Computed values

| crystal | symmetry | functional | ρ [g cm⁻³] | ⟨d<sub>NN</sub>⟩ [Å] | lattice constant a [Å] | cell length c [Å] | mean Zr-site bond distance (CN = 6) [Å] |
|---|---|---|---|---|---|---|---|
| ZrSn<sub>2</sub>Se<sub>6</sub> | R-3, No. 148 | rVV10 | 5.486 | 2.759 | 6.815 | 18.12 | 2.751 |